1. cubic NiAl (space group Pm3̄m), vanadium replacing aluminum: DFT-r2SCAN (remark: not checked against measurements) formation energy relative to that of V's most stable site (extreme Ni-rich limit, where a native defect costs no energy) 0.00 eV, formation energy relative to that of V's most stable site (extreme Al-rich limit, where a native defect costs no energy) 0.63 eV, formation energy relative to that of V's most stable site (chemical potentials midway between their two extremes) 0.00 eV
2. cubic RuAl (space group Pm3̄m), vanadium replacing ruthenium: DFT-r2SCAN (remark: not checked against measurements) formation energy relative to that of V's most stable site (extreme Ru-rich limit, where a native defect costs no energy) 2.70 eV, formation energy relative to that of V's most stable site (extreme Al-rich limit, where a native defect costs no energy) 0.80 eV, formation energy relative to that of V's most stable site (chemical potentials midway between their two extremes) 1.75 eV
3. cubic CoSi₂ (space group Fm3̄m), vanadium interstitial: RPBE (remark: not checked against measurements) formation energy relative to that of V's most stable site (extreme Co-rich limit, where a native defect costs no energy) 0.00 eV, formation energy relative to that of V's most stable site (extreme Si-rich limit, where a native defect costs no energy) 0.00 eV, formation energy relative to that of V's most stable site (chemical potentials midway between their two extremes) 0.00 eV
4. cubic CoSi (space group P2₁3), vanadium replacing cobalt: DFT-PBEsol (remark: not checked against measurements; it's magnetic in only some functionals) formation energy relative to that of V's most stable site (extreme Co-rich limit, where a native defect costs no energy) 2.91 eV, formation energy relative to that of V's most stable site (extreme Si-rich limit, where a native defect costs no energy) 0.00 eV, formation energy relative to that of V's most stable site (chemical potentials midway between their two extremes) 0.88 eV